We ran r2SCAN+rVV10 on Li2BaGeTeS3 (space group Cm) and found that its 5p orbital population per Ba atom (occupied states) is 6.0, its DOS-weighted average of E − E_VBM over occupied Ba 5p states is -12.33 eV, its 4s orbital population per Ge atom (occupied states) is 1.2, its DOS-weighted average of E − E_VBM over occupied Ge 4s states is -9.71 eV, its 4p orbital population per Ge atom (occupied states) is 2.3 and its 5s orbital population per Te atom (occupied states) is 1.8. When RuHCl5 (space group C2/c) is calculated with r2SCAN+rVV10, the 4d orbital population per Ru atom (occupied states) is 6.4, the DOS-weighted average of E − E_VBM over occupied Ru 4d states is -2.99 eV, the 1s orbital population per H atom (occupied states) is 0.5, the DOS-weighted average of E − E_VBM over occupied H 1s states is -6.31 eV, the 3p orbital population per Cl atom (occupied states) is 5.3 and the DOS-weighted average of E − E_VBM over occupied Cl 3p states is -2.71 eV. When nitrochlorobenzene (C6H4O2NCl) (space group P-1) is calculated with r2SCAN+rVV10, the 2p orbital population per N atom (occupied states) is 3.6, the DOS-weighted average of E − E_VBM over occupied N 2p states is -3.22 eV, the 3p orbital population per Cl atom (occupied states) is 5.1 and the DOS-weighted average of E − E_VBM over occupied Cl 3p states is -2.49 eV. When C14H9IN4O2 (space group P-1) is calculated with r2SCAN+rVV10, the 2p orbital population per C atom (occupied states) is 2.8, the DOS-weighted average of E − E_VBM over occupied C 2p states is -4.95 eV, the 1s orbital population per H atom (occupied states) is 0.7, the DOS-weighted average of E − E_VBM over occupied H 1s states is -6.12 eV, the 2p orbital population per O atom (occupied states) is 4.3 and the DOS-weighted average of E − E_VBM over occupied O 2p states is -3.96 eV. When indium monosulfide (InS) (space group Pnnm) is calculated with r2SCAN, the 5s orbital population per In atom (occupied states) is 1.1, the DOS-weighted average of E − E_VBM over occupied In 5s states is -5.03 eV, the 5p orbital population per In atom (occupied states) is 1.6, the 3p orbital population per S atom (occupied states) is 4.6 and the DOS-weighted average of E − E_VBM over occupied S 3p states is -2.44 eV. When Dy3Au3Sb4 (space group I-43d) is calculated with r2SCAN, the 5p orbital population per Sb atom (occupied states) is 3.7 and the DOS-weighted average of E − E_VBM over occupied Sb 5p states is -2.70 eV. When ZnIrRhSi (space group F-43m) is calculated with r2SCAN, the 3p orbital population per Si atom (occupied states) is 2.9 and the normalized first moment of the occupied Si 3p projected density of states about E_F is -5.86 eV. When Rb2TiI6O18 (space group R-3) is calculated with r2SCAN, the 2p orbital population per O atom (occupied states) is 4.9 and the DOS-weighted average of E − E_VBM over occupied O 2p states is -2.26 eV. We ran r2SCAN on GaRh2NiSc4 (space group R-3m) and found that its 4s orbital population per Ga atom (occupied states) is 1.3, its normalized first moment of the occupied Ga 4s projected density of states about E_F is -6.72 eV, its 4p orbital population per Ga atom (occupied states) is 2.7 and its normalized first moment of the occupied Ga 4p projected density of states about E_F is -2.52 eV. When lutetium manganite (LuMnO3) (space group Pnma) is calculated with r2SCAN+U, the 2p orbital population per O atom (occupied states) is 5.0 and the DOS-weighted average of E − E_VBM over occupied O 2p states is -4.00 eV. We ran r2SCAN on AlZnON (space group Pca21) and found that its 2p orbital population per N atom (occupied states) is 4.8 and its DOS-weighted average of E − E_VBM over occupied N 2p states is -2.68 eV. When RuBi2O6 (space group P42/mnm) is calculated with r2SCAN, the 6s orbital population per Bi atom (occupied states) is 1.6, the normalized first moment of the occupied Bi 6s projected density of states about E_F is -8.89 eV, the 6p orbital population per Bi atom (occupied states) is 1.2, the normalized first moment of the occupied Bi 6p projected density of states about E_F is -4.96 eV, the 4d orbital population per Ru atom (occupied states) is 5.6 and the normalized first moment of the occupied Ru 4d projected density of states about E_F is -4.24 eV. When Nd3NiGaSe7 (space group P63) is calculated with r2SCAN, the 4p orbital population per Se atom (occupied states) is 4.6 and the DOS-weighted average of E − E_VBM over occupied Se 4p states is -2.26 eV. When CrPSe3S (space group C2/m) is calculated with r2SCAN+rVV10, the 3d orbital population per Cr atom (occupied states) is 4.7, the DOS-weighted average of E − E_VBM over occupied Cr 3d states is -2.32 eV, the 3p orbital population per P atom (occupied states) is 2.9, the 4p orbital population per Se atom (occupied states) is 4.4, the DOS-weighted average of E − E_VBM over occupied Se 4p states is -2.77 eV and the 3p orbital population per S atom (occupied states) is 4.4. When Zr2Pb4Sb2O13 (space group Imm2) is calculated with r2SCAN, the 6s orbital population per Pb atom (occupied states) is 1.8, the DOS-weighted average of E − E_VBM over occupied Pb 6s states is -5.49 eV, the 6p orbital population per Pb atom (occupied states) is 1.0, the DOS-weighted average of E − E_VBM over occupied Pb 6p states is -2.88 eV, the 4d orbital population per Zr atom (occupied states) is 1.7 and the DOS-weighted average of E − E_VBM over occupied Zr 4d states is -3.06 eV. When KRu(PO4)2 (space group P-1) is calculated with r2SCAN, the 3p orbital population per K atom (occupied states) is 6.0, the DOS-weighted average of E − E_VBM over occupied K 3p states is -10.70 eV, the 4d orbital population per Ru atom (occupied states) is 5.6, the DOS-weighted average of E − E_VBM over occupied Ru 4d states is -4.29 eV, the 3p orbital population per P atom (occupied states) is 1.1 and the DOS-weighted average of E − E_VBM over occupied P 3p states is -5.19 eV. When Ga2Zn2V5 (space group C2/m) is calculated with r2SCAN, the 4p orbital population per Ga atom (occupied states) is 2.9 and the normalized first moment of the occupied Ga 4p projected density of states about E_F is -3.18 eV. When Ni4MoV (space group C2/m) is calculated with r2SCAN, the 3d orbital population per V atom (occupied states) is 3.9, the normalized first moment of the occupied V 3d projected density of states about E_F is -2.29 eV, the 4d orbital population per Mo atom (occupied states) is 5.4, the normalized first moment of the occupied Mo 4d projected density of states about E_F is -3.15 eV, the 3d orbital population per Ni atom (occupied states) is 8.8 and the normalized first moment of the occupied Ni 3d projected density of states about E_F is -2.25 eV. When SnGa3Ni4Y2 (space group P-4m2) is calculated with r2SCAN, the 4d orbital population per Y atom (occupied states) is 2.0, the normalized first moment of the occupied Y 4d projected density of states about E_F is -2.54 eV, the 3d orbital population per Ni atom (occupied states) is 8.9, the normalized first moment of the occupied Ni 3d projected density of states about E_F is -1.95 eV, the 4s orbital population per Ga atom (occupied states) is 1.2 and the normalized first moment of the occupied Ga 4s projected density of states about E_F is -6.84 eV. We ran r2SCAN on ScLaSrO4 (space group Cmc21) and found that its 2p orbital population per O atom (occupied states) is 5.0 and its DOS-weighted average of E − E_VBM over occupied O 2p states is -1.49 eV. We ran r2SCAN+rVV10 on InPdTe4 (space group C2/m) and found that its 4d orbital population per Pd atom (occupied states) is 9.2, its normalized first moment of the occupied Pd 4d projected density of states about E_F is -3.68 eV, its 5s orbital population per In atom (occupied states) is 1.2, its normalized first moment of the occupied In 5s projected density of states about E_F is -5.88 eV, its 5p orbital population per In atom (occupied states) is 1.9 and its 5s orbital population per Te atom (occupied states) is 1.8. We ran r2SCAN+rVV10 on UBaCsSe4 (space group Cmcm) and found that its 5p orbital population per Cs atom (occupied states) is 6.0, its DOS-weighted average of E − E_VBM over occupied Cs 5p states is -7.65 eV, its 5p orbital population per Ba atom (occupied states) is 6.0, its DOS-weighted average of E − E_VBM over occupied Ba 5p states is -13.39 eV, its 6d orbital population per U atom (occupied states) is 2.8 and its 5f orbital population per U atom (occupied states) is 2.9. We ran r2SCAN on silver copper sulfide (AgCuS) (space group Cmcm) and found that its 4d orbital population per Ag atom (occupied states) is 9.8, its DOS-weighted average of E − E_VBM over occupied Ag 4d states is -4.85 eV, its 3d orbital population per Cu atom (occupied states) is 9.7, its DOS-weighted average of E − E_VBM over occupied Cu 3d states is -2.84 eV, its 3p orbital population per S atom (occupied states) is 4.9 and its DOS-weighted average of E − E_VBM over occupied S 3p states is -4.89 eV. When Sr3Pt2Sn2 (space group Pbcm) is calculated with r2SCAN, the 5d orbital population per Pt atom (occupied states) is 9.3, the normalized first moment of the occupied Pt 5d projected density of states about E_F is -3.20 eV, the 5s orbital population per Sn atom (occupied states) is 1.6, the normalized first moment of the occupied Sn 5s projected density of states about E_F is -7.50 eV, the 5p orbital population per Sn atom (occupied states) is 3.6 and the normalized first moment of the occupied Sn 5p projected density of states about E_F is -2.23 eV.